Calculated properties

Crystal, Symmetry, Case, Theory, Remark, Result, experiment
La4YLuO9, "Cm, no. 8", +1% biaxial strain in the (100) plane, PBEsol, doubtful, hole eff. mass (directional harmonic avg.) 2.422 m_e, -
SnSi2O6, "C222, no. 21", at 4 GPa, rev-vdW-DF2, -, V/N 15.4 A^3/atom, -
Zn3Ge2, P4/mbm, at 4 GPa, PBE, -, unit-cell edge length a 6.684 Å; cell length c 3.838 Å; crystallographic density Dx 6.613 g/cc; mean NN distance 2.606 Å; minimum distance from Zn to its nearest neighbors 2.596 Å; longest Zn bond length in the first coordination shell 2.826 Å, -
wurtzite CdO, -, +3% biaxial strain in the (11-20) plane, PBEsol, -, unit-cell edge length a 3.684 Å; cell length c 5.856 Å; crystallographic density Dx 6.436 g/cc; mean NN distance 2.203 Å; minimum distance from Cd to its nearest neighbors 2.203 Å; longest Cd bond length in the first coordination shell 2.220 Å, "unstrained CdO (cubic, Fm-3m): density 8.192 g/cm³"